- orthorhombic SiP, atomically thin sheet, 2 layers thick: PBE+D3(BJ) electron affinity 4.0 eV